Simulation summary

GGA-PBEsol run on W₂Si [I4/mcm, no. 140] finished: E_f = -0.19 eV per atom
DFT-LDA run on ZrAuPO₅ [C2/c, no. 15] (remark: doubtful: it includes the strain energy of another functional's geometry) finished: E_f = -2.46 eV per atom
GGA-PBEsol run on ZrHf₃CN₃ [Pm3̄m, no. 221] finished: E_f = -1.78 eV per atom
GGA-PBEsol run on Tl₂LaRbI₆ [R3, no. 146] finished: E_f = -1.31 eV per atom
GGA-PBEsol run on BeK₂Rb₂P₂ [R3m, no. 160] finished: E_f = -0.35 eV per atom
rVV10 run on Ga₂NiRhSr [I4̄m2, no. 119] finished: E_f = -0.52 eV per atom
GGA-PBEsol run on LiYTe2 [I41/amd] finished: E_f = -1.29 eV per atom
MS0 run on AlRh₃ [Pm3̄m, no. 221] finished: E_f = -0.53 eV per atom